WC predicts that tetragonal CaP$_4$Pd$_2$ (I4/mmm) has a cell volume per atom of 18.8 A^3/atom. DFT-HSE06 predicts that MgCdSn2P4 (I-4) has a calculated band-gap energy of 1.71 eV.